Calculated properties

| Compound | Space group | Case | Theory | Remark | Substitution energy [eV] |
|---|---|---|---|---|---|
| SnS2 | R-3m | Fe substituting for Sn (site 1 of 2), 1 in 12 | HSE06 | doubtful: it includes the strain energy of another functional's geometry | 1.62 |
| Nb3Ir | Pm-3n | Sb substituting for Nb, 1 in 24 | HSE06 | - | 0.69 |